Calculated properties

DFT-r2SCAN gives Nb-site Hf (HfNb) in trigonal Ba3SrNb2O9 [P-3m1] (1 in every 4 substituted) a net spin magnetization integrated over the cell of 1 μB and a largest on-site spin moment of 0.298 μB.
r2SCAN+rVV10 gives Ga-site Fe (FeGa) (next to 4 N) in rhombohedral Ga5AlN4P2 [R3] (1 in every 10 substituted) a net spin magnetization integrated over the cell of 5 μB and a largest on-site spin moment of 3.865 μB.
DFT-r2SCAN gives neutral O in an interstitial position (O_i) in trigonal NaSrRhF6 [P312] (calculated in a cell of 27 atoms) a net spin magnetization integrated over the cell of 2 μB and a largest on-site spin moment of 0.785 μB.
r2SCAN+D4 gives a neutral vacant Ga site (VGa) (site 3 of 4) in rhombohedral Ga4Al2BP7 [R3m] (calculated in a cell of 56 atoms) (remark: doubtful: the moment doesn't fit the electron count, so bands are partly filled on this k-mesh) a net spin magnetization integrated over the cell of 1.174 μB and a largest on-site spin moment of 0.360 μB.
r2SCAN+rVV10 gives O-site H (H_O) in tetragonal zircon bismuth vanadate (1 in every 24 substituted) a net spin magnetization integrated over the cell of 1 μB and a largest on-site spin moment of 0.684 μB.
r2SCAN+rVV10 gives a neutral vacant Si site (VSi) (site 1 of 3) in tetragonal Ca2CoPt3Si4 [P-4m2] (calculated in a cell of 30 atoms) (remark: doubtful) a net spin magnetization integrated over the cell of 2.612 μB.
DFT-r2SCAN predicts that the neutral Mn self-interstitial (Mn_i) in rhombohedral ZnMn3O7 [R-3] (calculated in a cell of 44 atoms) (remark: not the ground state) has a net spin magnetization integrated over the cell of 39 μB and a largest on-site spin moment of 4.194 μB.
DFT-PBEsol predicts that S-site Bi (BiS) (next to 6 Mg) in tetragonal Mg6CdZnS8 [P4/mmm] (1 in every 16 substituted) (remark: doubtful) has a net spin magnetization integrated over the cell of 0.259 μB and a largest on-site spin moment of 0.080 μB.
DFT-HSE06 gives Na-site Ba (BaNa) in cubic NaLaOsH6 [F-43m] (1 in every 8 substituted) (remark: doubtful) a net spin magnetization integrated over the cell of 0.250 μB and a largest on-site spin moment of 0.015 μB.
DFT-r2SCAN gives Cd-site vanadium in rock-salt cadmium sulfide [Fm-3m] (3.7% V-doped) a net spin magnetization integrated over the cell of 2.99 μB and a largest on-site spin moment of 2.521 μB.
DFT (LDA) predicts that a neutral vacant Ba site (VBa) in cubic BaSrZnWO6 [F-43m] (calculated in a cell of 40 atoms) (remark: doubtful: the moment doesn't fit the electron count, so bands are partly filled on this k-mesh) has a net spin magnetization integrated over the cell of 1.573 μB and a largest on-site spin moment of 0.074 μB.
r2SCAN+D3(BJ) predicts that Br-site Te (TeBr) in monoclinic CuH6N2Br [C2/c] (25% Te-doped) has a net spin magnetization integrated over the cell of 1 μB and a largest on-site spin moment of 0.229 μB.